RPBE//rev-vdW-DF2 gives CF3CHO(ads) → CF3CO(ads) + H(ads) on Ir(111) at a N precoverage of 3.9 nm⁻² (slab area 1.03 × 10⁻¹⁴ cm² per cell) (remark: not checked against measurements) a reaction energy at infinite separation of the adsorbed species of -0.56 eV.
RPBE//r2SCAN+rVV10 gives the reaction Cl(g) + H* → HCl(g) (abstraction by a radical) at a surface C atom on H-capped 4H-SiC(000-1) (simulation box cross-sectional area: 0.98 nm2) (remark: not checked against measurements) a net energy change from isolated reactants to isolated products of -0.25 eV.
r2SCAN+rVV10 gives the ligand transfer F* + AlCl(CH3)2 → CH3* + AlFCl(CH3), which hands CH3 to a top Al atom (originally bonded to 3 O and 3 F; already with 2 CH3 in place of as many F) on fluorinated alpha-Al2O3(0001), 15.3 F/nm² (periodic surface cell, 1.37 nm² in area) (remark: not checked against measurements; a surface atom is also pulled from its site; other bonds change too) an energy of reaction between the separated reactants and the separated products of 1.77 eV, a reaction energy with products still adsorbed, relative to the separated reactants of 0.53 eV and an energy of the desorbed gaseous product relative to its adsorbed state of 1.25 eV.
r2SCAN+rVV10//rev-vdW-DF2 predicts that the reaction Al(N(CH3)3)* → Al* + N(CH3)3* on Al/Cu-terminated θ-CuAl2(101) (remark: this method puts whole depositions too far uphill) has a reaction energy at infinite separation of the adsorbed species of 0.08 eV.
rev-vdW-DF2 predicts that the reaction Al(hfac)I* → Al(hfac)* + I* on Al/Cu-terminated η2-CuAl(001) (axes b < c < a) (hfac: hexafluoroacetylacetonate) (remark: this method puts whole depositions too far uphill) has a reaction energy at infinite separation of the adsorbed species of 0.32 eV.
rev-vdW-DF2//r2SCAN+rVV10 gives the etch step (*O)3SiF + HF(g) + NH3(g) → (*O)2SiF2 + *OH + NH3(g) (HF breaking the Si-O back bond, with NH3 as the proton's relay) on amorphous SiO2 surface bearing 1.4 free OH groups per square nanometer (at the Si atom initially bonded to one F (1.58 Å) and three O (1.62, 1.64, 1.66 Å), 1.66 Å bond cleaved, 1.45 nm² surface cell) (remark: not checked against measurements; one patch of a glass that a learned potential made; one site of one small amorphous model; other bonds change too; the surface is metastable, as it has a lower form) a net energy change from isolated reactants to isolated products of -1.63 eV and an energy required to desorb the volatile reaction product of 0.60 eV.
r2SCAN+rVV10//rev-vdW-DF2 gives H2* + I* → HI* + H* on the Mo/Si-terminated (110) surface of tetragonal MoSi2 (remark: not checked against measurements) a reaction energy at infinite separation of the adsorbed species of 1.43 eV.
rev-vdW-DF2 gives the reaction cyclo[C(C(CH)(CH3))CHCHC(CH3)(O)CHCH]* + O* → cyclo[C(C(CH)(CH3))CCHC(CH3)(O)CHCH]* + OH* on Ru(10-11) (remark: not checked against measurements) a reaction energy at infinite separation of the adsorbed species of 0.21 eV.
rev-vdW-DF2 on r2SCAN+rVV10 geometries predicts that the reaction Se-Se + H2S → Se-SH + H-Se of one molecule with one Se-Se bond in GeSe2 in non-crystalline form (lowest among the bonds of this kind examined) (remark: the same calculation in r2SCAN+rVV10 missed its lab check on reaction energies; a learned potential made the glass) has a product-state energy with the free molecule plus empty glass as the zero of energy (negative = more stable) of -0.04 eV.
RPBE//rev-vdW-DF2 gives Mo(PF3)2(a) → Mo(PF3)(a) + PF3(a) at the Si-terminated Mo5Si3(110) surface (remark: this method puts whole depositions too far uphill; a ligand is bound by another atom than usual) a reaction energy at infinite separation of the adsorbed species of 0.58 eV.
RPBE//rev-vdW-DF2 gives the reaction AlH2(CH3)* → AlH2* + CH3* on Al-terminated NiAl(100) (remark: this method puts whole depositions too far uphill) a reaction energy at infinite separation of the adsorbed species of -0.03 eV.
RPBE//rev-vdW-DF2 gives *CH3CH2I → *C2H5 + *I on CO*-precovered Mo(110), 10.7 CO* nm⁻² (slab area 1.12 × 10⁻¹⁴ cm² per cell) (remark: not checked against measurements) a reaction energy at infinite separation of the adsorbed species of 0.39 eV.